DFT results

| Crystal | Symmetry | Case | Theory | Elastic stiffness coefficient c33 [GPa] | Elastic stiffness coefficient c44 [GPa] | Polycrystalline Poisson's ratio ν (Hill average) | Speed of sound (longitudinal, polycrystalline) [km/s] | Aggregate shear-wave velocity VS [km/s] | Debye temperature from elastic wave velocities [K] |
|---|---|---|---|---|---|---|---|---|---|
| rhombohedral BST50 | R3m, #160 | - | DFT-PBEsol | 261.9 | 45.80 | 0.300 | 6.290 | 3.362 | 485.0 |
| tetragonal Sc₃Cu₂Li | P4/mmm, #123 | lattice fixed to that of Sc₃Cu₂Zn | DFT (r2SCAN) | 85.48 | 40.62 | 0.305 | 5.284 | 2.800 | 359.2 |